Calculated properties

At the PET-OMAD-S (machine-learned potential) level, V<sub>3</sub>Zn<sub>6</sub>Al<sub>2</sub>Ga (C2/m) (under 4 GPa) (remark: without LO-TO splitting) shows a highest zone-center phonon frequency of 363 cm⁻¹. According to DFT (r2SCAN), InAl2NP2 (P3m1) (at 8 GPa) (remark: without LO-TO splitting) has a highest zone-center phonon frequency of 744 cm⁻¹.